compound & symmetry & system & method & result \\
\hline
SrHgPBr & Pmm2, #25 & +2% strain along the [010] axis, no transverse cell relaxation & r2SCAN+D3(BJ) & calculated energy gap 0.66 eV \\
BiSbSe$_{2}$Te & - & ultrathin sheet & optB86b-vdW & E$_{vac}$ − E$_{CBM}$ 4.88 eV \\
Na$_{2}$TaNbO$_{6}$ & R3, #146 & biaxial ε$_{∥}$ = -1%, (0001) plane & DFT (PBE) & electron band mass 0.77 m_0 \\
CsRbCu$_{2}$Hf$_{2}$N$_{4}$ & I-42m, #121 & biaxial ε$_{∥}$ = +0.5%, (001) plane & DFT (PBE) & E(ε) − E(0) 0.591 meV atom⁻¹; average in-plane normal stress (+ tensile, − compressive) 1.057 GPa \\
Na$_{2}$TaNbAs$_{4}$ & C2/m, #12 & - & DFT (PBE) & mass density 6.136 g/cc; average nearest-neighbor distance 2.720 Å; unit cell dimension a 15.75 Å; b 3.619 Å; cell parameter along the c axis 5.912 Å; angle between the a and c axes of the conventional cell 95.58 ° \\
NaZnAs & P4/nmm & - & GW (G₀W₀@PBE) & calculated energy gap 1.08 eV \\
ZrGeSi$_{2}$O$_{8}$ & C2, #5 & - & rigid-ion Morse (force field) & arithmetic mean of the Voigt and Reuss shear moduli 12.37 GPa; polycrystalline Young's modulus (Hill) 16.52 GPa; ν (Hill average) -0.333; longitudinal sound velocity v$_{l}$ (polycrystalline) 2.574 km s⁻¹; speed of sound (shear waves, polycrystal) 2.035 km s⁻¹; Debye temperature from elastic constants 255.1 K \\
Co$_{4}$GeSi$_{3}$ & R3, #146 & biaxial ε$_{∥}$ = +3%, (0001) plane & PET-OMAD-S (machine-learned potential) & atomic volume 11.3 Å^3/atom \\
copper indium diselenide & Pmn2$_{1}$, #31 & biaxially strained by +2% in the (010) plane, cell otherwise fixed & SevenNet-l3i5 (machine-learned potential) & E(ε) − E(0) 7.083 meV atom⁻¹; average in-plane normal stress (+ tensile, − compressive) 2.130 GPa \\
CaCdZn6S8 & P-42m & - & DFT-LDA & hole eff. mass (directional harmonic avg.) 0.460 m_0 \\
PbLa$_{2}$ZrO$_{6}$ & R32, #155 & - & MACE-MPA-0 (machine-learned potential) & ΔE$_{f}$ -2.81 eV atom⁻¹ \\
Ag$_{2}$NiPtO$_{4}$ & Pc, #7 & - & r2SCAN meta-GGA & net spin moment 0.00 μ_B/atom \\